Simulation summary

[TASK] SrKSb (F-43m, no. 216): calculated E_g = 2.77 eV
[HISS] ordered Cd0.2Zn0.8Se0.2Te0.8 (R3m, no. 160), biaxially strained by +2.4% in the (10-10) plane, cell otherwise fixed: calculated E_g = 1.43 eV
[r2SCAN+SOC] ZB gallium arsenide, under +6.75% shear between [001] and [110]: calculated E_g = 0.58 eV [expt.: unstrained GaAs (sphalerite, F-43m): band gap = 1.42 eV (298 K)]
[HISS+SOC] ordered Zn0.75Cd0.25Te (Amm2, no. 38): calculated E_g = 2.10 eV
[MS2] Ca2AuN (R-3m): calculated E_g = 0.70 eV
[HSE03] HfTa3CN3 (Pm-3m): calculated E_g = 0.00 eV
[HSE] TaHfN (Pmn2_1, no. 31), at the lattice parameters of HfZrN: calculated E_g = 0.00 eV
[DFT-LDA] Lu2Ba3O7 (I4/mmm, no. 139): calculated E_g = 0.00 eV
[rSCAN] zinc-blende ZnS (F-43m, no. 216): calculated E_g = 2.64 eV [expt.: band gap = 3.6 eV (sphalerite)]
[GGA-PBEsol] AlBa (Pm-3m, no. 221): calculated E_g = 0.00 eV
[SCAN] In2LiPd (Fm-3m, no. 225): calculated E_g = 0.00 eV
[HISS+SOC] NbHfC (R3m, no. 160), at the lattice parameters of TiNbC: calculated E_g = 0.00 eV